When Be2STe (#122) is calculated with DFT (PBEsol), the frequency of the lowest Γ-point optical mode (negative values denote imaginary frequencies) is 119.7 cm-1, the average high-frequency dielectric constant is 6.817, the zero-frequency electronic refractive index (directional average) is 2.611 and the extraordinary minus ordinary refractive index is 0.007.
We ran r2SCAN meta-GGA on TaAlPt4 (#216) and found that its electronic density of states near the Fermi level (within about 0.2 eV) is 0.528 states/eV per atom.
When SiSn (#156) is calculated with MS-B86bl, the calculated lowest direct bandgap is 0.630 eV.
When VH (Cccm) (on the lattice of TaH) is calculated with r2SCAN+rVV10, the electronic density of states near the Fermi level (within about 0.2 eV) is 0.414 states/eV per atom and the Fermi velocity averaged over the Fermi surface is 3.467 10⁵ m/s.
We ran vdW-DF3-opt1 on Cd2Ga2O5 (R3m) and found that its mean atomic volume is 12.5 Å³/atom.
When GaAlAs2 (P21/m) (on the lattice of GaAlP2) is calculated with HSE06 hybrid DFT, the calculated lowest direct bandgap is 0.720 eV.
We ran r2SCAN+SOC on VNiSb (F-43m) (at 2.5 GPa) and found that its electronic density of states near the Fermi level (within about 0.2 eV) is 0.799 states/eV per atom, its largest local spin magnetic moment μ_spin is 1.982 μ_B and its magnitude of the largest atomic orbital magnetic moment is 0.028 μ_B.
We ran r2SCAN meta-GGA on NiCu2Sn (#123) and found that its electronic density of states near the Fermi level (within about 0.2 eV) is 0.414 states/eV per atom, its Fermi velocity averaged over the Fermi surface is 7.605 10⁵ m/s, its isotropic shear modulus μ (Hill approximation) is 53.70 GPa, its polycrystalline Young's modulus (Hill) is 143.6 GPa, its elastic stiffness c11 is 195.2 GPa and its elastic stiffness c12 is 139.6 GPa.
We ran DFT (PBEsol) on Ba2AlGa3O8 (#1) and found that its enthalpy of formation is -2.47 eV per atom.
We ran mBEEF on K2Na2HgAs2 (#166) and found that its enthalpy of formation is -0.52 eV per atom.
We ran r2SCAN meta-GGA on 27R-SiC (R3m) (-0.8% biaxial strain in the (0001) plane) and found that its strain perpendicular to the (0001) plane is 0.145 %.
We ran SevenNet-0 (machine-learned potential) on BiSO (I4/mmm) and found that its enthalpy of formation is -0.82 eV per atom.